Crystal, Space group, Case, Functional, Remark, Result
monoclinic Sr2As2O2Te3, No. 12, -, r2SCAN, -, harmonic average of the effective mass of holes over crystal directions 0.230 m0
trigonal BiYCsH, No. 156, -, LDA, doubtful, m_e* 3.05 m0
orthorhombic Hf2N2Se, No. 71, -, DSH, -, computed minimum direct band gap 3.211 eV
ScAgCuIn, F-43m, -2% biaxial strain in the (001) plane, HSE06, -, computed energy band gap 0.00 eV
orthorhombic Al4PtRh3, No. 47, -, PBEsol, without LO-TO splitting, top zone-centre optical mode 336 cm^-1
B2Al4P5As, P3m1, -, HSE06, -, computed energy band gap 1.37 eV
tetragonal Na2RbBN2, No. 139, -, rSCAN, -, volume 15.7 Å^3/atom
trigonal MgCa2O3, No. 164, -, MACE-MPA-0 (machine-learned potential), -, formation energy -2.94 eV per atom
Ti2NbSi2, P4/mbm, -1.5% uniaxial strain along [110], PET-OMat-S (machine-learned potential), -, volume 15.5 Å^3/atom
orthorhombic Pt2TiSr, No. 65, -, OFR2, -, volume 19.4 Å^3/atom
Sc3Ni6ZnIn2, Immm, -, PBEsol, -, volume 14.3 Å^3/atom
RbSrIrH6, F-43m, -, LDA, -, volume 13.0 Å^3/atom